PBEsol predicts that trigonal In4SbAs3 (P3m1) (+1.6% biaxial strain in the (0001) plane, other dimensions held) has a mean nearest-neighbour distance of 2.682 Å, a shortest Sb–neighbor distance in the first coordination shell of 2.785 Å and a longest Sb–X distance (X = first-shell neighbor) of 2.850 Å. PBEsol gives trigonal Hf2NbO6 (P-3m1) (+1.5% uniaxial strain along [1-100], other dimensions held) a mean nearest-neighbour distance of 2.166 Å, a shortest Nb–neighbor distance in the first coordination shell of 2.159 Å and a longest Nb–X distance (X = first-shell neighbor) of 2.170 Å. PBEsol gives LiAg6Cd (P4/mmm) (remark: doubtful) a mean nearest-neighbour distance of 2.834 Å, a lattice constant c of 8.086 Å and an average Ag-site bond length (12 nearest neighbors) of 2.866 Å. PBE predicts that sphalerite ZnTe (+3.6% biaxial strain in the (001) plane, other dimensions held) has a mean nearest-neighbour distance of 2.741 Å, a shortest Te–neighbor distance in the first coordination shell of 2.741 Å and a longest Te–X distance (X = first-shell neighbor) of 2.741 Å. PBEsol predicts that Ga6P4SbAs (Cm) (on the lattice of In6P4SbAs) has a mean nearest-neighbour distance of 2.558 Å and an average Ga-site bond length (4 nearest neighbors) of 2.607 Å. LDA gives a two-dimensional structure of Ga2Se2Te a mean nearest-neighbour distance of 2.563 Å, a height difference Δz between the highest and lowest atoms of 6.443 Å, a lattice constant a of 3.719 Å and an average Ga-site bond length (6 nearest neighbors) of 2.702 Å. PBEsol predicts that a sheet of Zr2SSe2Te (-1% biaxial strain in its plane) has a mean nearest-neighbour distance of 2.635 Å, a height difference Δz between the highest and lowest atoms of 3.536 Å, a shortest Se–neighbor distance in the first coordination shell of 2.644 Å and a longest Se–X distance (X = first-shell neighbor) of 2.687 Å. rev-vdW-DF2 predicts that MoSSe (P-6m2) (+6.75% shear strain between [1-100] and [0001]) has a mean nearest-neighbour distance of 2.473 Å, a shortest Se–neighbor distance in the first coordination shell of 2.523 Å and a longest Se–X distance (X = first-shell neighbor) of 2.528 Å.